DFT results

## HgTmKS$_{3}$ (Cmcm)
r2SCAN+rVV10 results
volume per atom: 25 Å^3/atom